1. Ti4NbOs2Cu (P4/mmm): r2SCAN density 10.01 g/cm³, energy relative to the most stable decomposition products 58 meV atom⁻¹, cohesive energy per atom 6.05 eV per atom, total DOS at the Fermi energy 0.87 per eV per atom
2. CsYZnTe2S (Cmcm, orthorhombic): r2SCAN density 4.85 g/cm³, energy relative to the most stable decomposition products 31 meV atom⁻¹, cohesive energy per atom 3.74 eV per atom
3. Rb2TlAsI6 (Fm-3m, cubic): r2SCAN density 4.41 g/cm³, cohesive energy per atom 2.29 eV per atom
4. C15 YFe2 (Fd-3m, cubic): PBE density 6.94 g/cm³, energy relative to the most stable decomposition products -8 meV atom⁻¹, cohesive energy per atom 4.74 eV per atom, total DOS at the Fermi energy 1.19 per eV per atom
5. V9Si6N2 (P312), no spin: r2SCAN density 5.27 g/cm³, cohesive energy per atom 5.40 eV per atom, total DOS at the Fermi energy 0.63 per eV per atom
6. KSc(CO3)2 (R-3, rhombohedral): r2SCAN density 2.65 g/cm³, energy relative to the most stable decomposition products -117 meV atom⁻¹, cohesive energy per atom 5.98 eV per atom
7. cerium magnesium fluoride (CeMgF6) (P2_1/c, monoclinic): r2SCAN+U density 3.53 g/cm³, energy relative to the most stable decomposition products 39 meV atom⁻¹
8. gamma-Nb4N3 (I4/mmm, tetragonal): r2SCAN+rVV10 density 8.30 g/cm³, energy relative to the most stable decomposition products 76 meV atom⁻¹, cohesive energy per atom 7.13 eV per atom, total DOS at the Fermi energy 0.35 per eV per atom; vs experiment: NbN0.75 (alloy, tetragonal, I4/mmm): density = 8.32 g/cm³ (300 K, 42.9 at.% N)
9. lithium iron oxide (Li3Fe2O5) (C2/m, monoclinic): r2SCAN+U density 4.08 g/cm³, energy relative to the most stable decomposition products 24 meV atom⁻¹, total DOS at the Fermi energy 0.12 per eV per atom
10. potassium sodium bismuth fluoride (KNa2BiF6) (R3, rhombohedral): r2SCAN+rVV10 density 4.41 g/cm³, energy relative to the most stable decomposition products 36 meV atom⁻¹, cohesive energy per atom 3.97 eV per atom
11. barium thulium oxide (Ba3Tm4O9) (R32, rhombohedral): PBE density 7.67 g/cm³
12. Si3I3Br4 (P-1, triclinic): r2SCAN+D4 density 3.50 g/cm³
13. lithium gallium silicide (Li7GaSi) (P3m1, trigonal): r2SCAN density 1.75 g/cm³, energy relative to the most stable decomposition products 28 meV atom⁻¹, cohesive energy per atom 2.28 eV per atom, total DOS at the Fermi energy 0.30 per eV per atom
14. Cs-K-Ag compound Cs3KAg4 (Pm-3m, cubic): PBE density 3.30 g/cm³, energy relative to the most stable decomposition products 127 meV atom⁻¹, cohesive energy per atom 1.52 eV per atom
15. NaHS (Ama2, orthorhombic): r2SCAN density 1.41 g/cm³, energy relative to the most stable decomposition products 7 meV atom⁻¹, cohesive energy per atom 2.93 eV per atom; vs experiment: NaHS (rhombohedral, R-3m): density = 1.79 g/cm³
16. rubidium sodium hafnium fluoride (RbNaHfF6) (F-43m, cubic): r2SCAN density 4.22 g/cm³, energy relative to the most stable decomposition products 20 meV atom⁻¹, cohesive energy per atom 5.16 eV per atom
17. LiCrSi2O6 (C2/c, monoclinic): r2SCAN+rVV10 density 3.47 g/cm³, energy relative to the most stable decomposition products -11 meV atom⁻¹, cohesive energy per atom 6.05 eV per atom
18. Y2C3 (I-43d): r2SCAN density 5.07 g/cm³, energy relative to the most stable decomposition products 68 meV atom⁻¹, cohesive energy per atom 6.61 eV per atom, total DOS at the Fermi energy 0.24 per eV per atom; vs experiment: density = 5.09 g/cm³ (Pu2C3 type, X-ray density; prepared at 70 kbar, 1300 C, X-ray diffraction)
19. NaGaGe2O6 (C2/c): r2SCAN density 4.87 g/cm³, energy relative to the most stable decomposition products -6 meV atom⁻¹, cohesive energy per atom 4.82 eV per atom
20. magnesium iron indium sulfide (MgFeInS4) (Imma, orthorhombic): r2SCAN density 3.70 g/cm³, energy relative to the most stable decomposition products 69 meV atom⁻¹, cohesive energy per atom 3.83 eV per atom
21. Tl2AgCuTe2 (P4/nmm): r2SCAN+rVV10 density 8.48 g/cm³, energy relative to the most stable decomposition products 45 meV atom⁻¹, cohesive energy per atom 3.02 eV per atom
22. lanthanum manganese arsenide (LaMn4As12) (Im-3, cubic): r2SCAN density 6.41 g/cm³, energy relative to the most stable decomposition products 85 meV atom⁻¹, cohesive energy per atom 3.36 eV per atom, total DOS at the Fermi energy 0.40 per eV per atom
23. FeWCl6 (C2/c): r2SCAN+U+rVV10 density 3.88 g/cm³, energy relative to the most stable decomposition products -11 meV atom⁻¹
24. cadmium gallium antimonide (Cd3GaSb3) (Pna2_1, orthorhombic): r2SCAN+rVV10 density 6.16 g/cm³, energy relative to the most stable decomposition products 88 meV atom⁻¹, cohesive energy per atom 2.22 eV per atom, total DOS at the Fermi energy 0.06 per eV per atom